Calculated properties

r2SCAN+U gives Mg3Ni2Fe3GaO11 (space group R3m) an enthalpy of formation of -2.0 eV/atom.

Experimentally, Mn3Al10 (P63/mmc) has a density of 3.708 g/cm³ (X-ray). r²SCAN gives φ-Mn3Al10 a crystallographic density D_x of 3.75 g/cm3, an energy relative to competing phases of -12 meV atom⁻¹, an E_coh of 3.72 eV/atom and an electronic density of states at the Fermi level N(E_F) of 0.33 per eV per atom.